First-principles data

LAK on r²SCAN geometries predicts that an O atom (bonded to 4 In; 2.74 Å from the defect) at interstitial H (charge -1; as H on metal; nearest metals In at 1.9 Å, Zn at 2.0 Å, In at 2.2 Å, In at 3.0 Å and In at 3.4 Å) in amorphous indium zinc oxide with an atomic In:Zn ratio of 1:1 (remark: such values missed their lab check; a learned potential made the glass; usually not the lowest form at this charge; includes a lasting rearrangement of the glass) has a NQCC C_Q for ¹⁷O of 2.06 MHz. DFT (r2SCAN) gives an O atom (bonded to 1 In and 3 Zn; 2.86 Å from the defect) at an O vacancy holding two H (charge +2; as one H on metal and a hydroxyl; the missing O was bonded to 2 In and 1 Zn; nearest metals Zn at 1.9 Å, In at 2.0 Å, In at 2.0 Å, In at 3.2 Å and Zn at 3.9 Å) in amorphous In-Zn oxide (In:Zn = 1:2) (remark: such values missed their lab check; a learned potential made the glass; the sign means little, as η is near 1) a NQCC C_Q for ¹⁷O of -2.07 MHz and a quadrupole asymmetry parameter η of 0.94. LAK on r²SCAN geometries gives an O atom (bonded to 3 Ga; 2.91 Å from the defect) at an O vacancy (charge +2; the missing O was bonded to 3 Ga; nearest metals Ga at 2.1 Å, Ga at 2.1 Å, Ga at 2.2 Å, Ga at 3.1 Å and Ga at 3.1 Å) in amorphous Ga2O3 (remark: such values missed their lab check; a learned potential made the glass) a NQCC C_Q for ¹⁷O of 5.12 MHz. r²SCAN with semicore states gives an O atom (bonded to 1 Ga and 3 Zn at 1.84 to 2.14 Å) (the higher in coupling of 2 such) in amorphous Ga-Zn oxide (Ga:Zn = 1:5) (defect-free, quenched sample 3) (remark: such values missed their lab check; a learned potential made the glass) a NQCC C_Q for ¹⁷O of 3.19 MHz. r²SCAN with semicore states predicts that an O atom (bonded to 2 In and 1 Ga at 1.83 to 2.15 Å) in non-crystalline In–Ga–Zn oxide with [In]:[Ga]:[Zn] = 2:3:1 (quenched, defect-free, sample ID 6) (remark: such values missed their lab check; a learned potential made the glass) has a NQCC C_Q for ¹⁷O of 5.55 MHz. r²SCAN with semicore states gives an O atom (bonded to 1 In, 1 Ga and 2 Zn at 1.90 to 2.33 Å) in non-crystalline In–Ga–Zn oxide with [In]:[Ga]:[Zn] = 1:3:2 (quenched, defect-free, sample ID 6) (remark: such values missed their lab check; a learned potential made the glass) a NQCC C_Q for ¹⁷O of 4.57 MHz. LAK on r²SCAN geometries gives an O atom (bonded to 2 Ga and 1 Zn; 3.62 Å from the defect) at an O vacancy (charge +2; the missing O was bonded to 3 Ga; nearest metals Ga at 2.6 Å, Ga at 2.7 Å, Ga at 2.8 Å, Ga at 3.0 Å and Ga at 3.4 Å) in amorphous gallium zinc oxide with an atomic Ga:Zn ratio of 5:1 (remark: such values missed their lab check; a learned potential made the glass) a NQCC C_Q for ¹⁷O of 4.23 MHz. LAK on r²SCAN geometries predicts that an O atom (bonded to 3 In and 1 Zn; 2.76 Å from the defect) at an O vacancy holding one H (charge -1; as H on metal; the missing O was bonded to 4 In; nearest metals In at 1.7 Å, In at 2.4 Å, In at 2.5 Å, In at 2.5 Å and Zn at 2.8 Å) in amorphous indium zinc oxide with an atomic In:Zn ratio of 2:1 (remark: such values missed their lab check; a learned potential made the glass; it may ionize in a larger cell; metals trap two of the electrons, and in HSE06 such forms are almost never as stable as charge +1; includes a lasting rearrangement of the glass) has a NQCC C_Q for ¹⁷O of -1.74 MHz. r²SCAN with semicore states predicts that an O atom (bonded to 2 In and 1 Zn at 1.88 to 2.06 Å) in non-crystalline In–Ga–Zn oxide with [In]:[Ga]:[Zn] = 3:2:1 (quenched, defect-free, sample ID 7) (remark: such values missed their lab check; a learned potential made the glass) has a NQCC C_Q for ¹⁷O of 4.45 MHz. LAK on r²SCAN geometries gives an O atom (bonded to 3 In; 3.60 Å from the defect) at an O vacancy (charge 0; the missing O was bonded to 2 In and 2 Zn; nearest metals In at 1.8 Å, In at 1.9 Å, Zn at 2.0 Å, Zn at 2.6 Å and Ga at 3.7 Å) in non-crystalline In–Ga–Zn oxide with [In]:[Ga]:[Zn] = 5:1:6 (remark: such values missed their lab check; a learned potential made the glass) a NQCC C_Q for ¹⁷O of 3.98 MHz. LAK on r²SCAN geometries predicts that an O atom (bonded to 4 Zn; 4.00 Å from the defect) at an O vacancy (charge +2; the missing O was bonded to 4 Zn; nearest metals Zn at 1.5 Å, Zn at 1.9 Å, Zn at 2.8 Å, Zn at 2.9 Å and Zn at 3.0 Å) in amorphous In-Zn oxide (In:Zn = 1:3) (remark: such values missed their lab check; a learned potential made the glass; includes a lasting rearrangement of the glass) has a NQCC C_Q for ¹⁷O of -2.86 MHz. LAK on r²SCAN geometries predicts that an O atom (bonded to 1 In and 2 Ga; 3.73 Å from the defect) at an O vacancy with one H 2.2 Å away (charge -1; as H on metal; the missing O was bonded to 3 Ga; the metals nearest to the vacant site are Ga at 1.5 Å, Ga at 1.6 Å, Ga at 2.2 Å, In at 3.2 Å and Ga at 3.4 Å) in amorphous indium gallium oxide with an atomic In:Ga ratio of 1:5 (remark: such values missed their lab check; a learned potential made the glass; metals trap two of the electrons, and in HSE06 such forms are almost never as stable as charge +1) has a NQCC C_Q for ¹⁷O of 6.39 MHz.